LiInSi<sub>2</sub>O<sub>6</sub>(001) (C2/c), 5.1 Å thick layer by DFT (r2SCAN) → average nearest-neighbor distance ⟨d<sub>NN</sub>⟩ 1.679 Å, film thickness measured between the outermost atomic centers 5.186 Å, shortest interatomic distance d<sub>min</sub> 1.571 Å
CaPtSiGe2 (I4mm), (100) surface, 4.4 Å film by hybrid DFT (HSE06) → calculated electronic band gap 0.00 eV
Y3Si2 (P4/mbm), La substituting for Y (4-fold site), 1 in 18 by HISS → average DOS within approximately ±0.4 eV of the Fermi level 0.617 states/eV per atom
Zr<sub>4</sub>WZn<sub>3</sub>(110) (P4/mmm), 4.7 Å thick layer by DFT (r2SCAN) → average DOS within approximately ±0.2 eV of the Fermi level 0.957 states/eV per atom
In<sub>2</sub>Se (indium(I) selenide) (P6<sub>3</sub>/mmc), neutral In monovacancy, in the indium-rich limit, using a cell of 24 atoms by rMS-RPBEl (remark: doubtful: it includes the strain energy of another functional's geometry) → formation enthalpy -0.30 eV
ScZn<sub>3</sub>GaO<sub>6</sub> (R3m), neutral Ga-on-Zn antisite defect (site 3 of 3), cell size N<sub>atoms</sub> = 33 by hybrid DFT (HSE06) → calculated energy gap between occupied and unoccupied states 0.000 eV
ordered SnPtS<sub>2.5</sub>Se<sub>1.5</sub> (Pm), Sb substituting for S (site 2 of 5), 1-in-10 replacement by r²SCAN+D3(BJ) → substitution energy 1.73 eV
Y2Au2Pb (P42/mnm), (100) surface, 11.9 Å film by DFT-PBEsol → average DOS within approximately ±0.4 eV of the Fermi level 0.610 states/eV per atom
TiNi<sub>2</sub>Si<sub>6</sub>(10-10) (P-3m1), 12.8 Å thick layer by DFT (LDA) → work function Φ 5.00 eV
Mg<sub>2</sub>ZnSi (Amm2) by DFT-PBEsol → frequency of the lowest Γ-point optical mode (negative values denote imaginary frequencies) 143.3 cm⁻¹
Sc<sub>4</sub>RhPd<sub>2</sub>Ga (R-3m), Cu substituting for Pd, 1-in-8 replacement by SOGGA → average DOS within approximately ±0.4 eV of the Fermi level 0.635 states/eV per atom
ordered TaW<sub>0.5</sub>Mo<sub>0.5</sub>N<sub>2</sub> (P2/m), neutral Mo monovacancy, cell size N<sub>atoms</sub> = 32 by HISS → average DOS within approximately ±0.4 eV of the Fermi level 0.243 states/eV per atom
Nb<sub>4</sub>Au(100) (C2/m), 20.2 Å thick layer by DFT-PBEsol → surface formation energy 3.30 J/m2
BaInTeO<sub>6</sub>(11-20) (P312), 5.5 Å thick layer by HISS → calculated electronic band gap 0.00 eV
Rb<sub>2</sub>CuAuCl<sub>6</sub> (I4/mmm) by hybrid DFT (HSE06) (remark: doubtful: two programs disagree under PBEsol) → reflectivity R(λ = 589 nm) 26.36 %, imaginary part of the refractive index at 589 nm 1.292
GeSi<sub>5</sub> (Cc), neutral Si monovacancy (site 1 of 5), cell size N<sub>atoms</sub> = 72 by DD-r²SCANH (remark: doubtful: a label or description may not fit the structure that was computed) → total magnetic moment per cell 2 μ_B, largest single-site spin moment (m<sub>max</sub>) 0.199 μ_B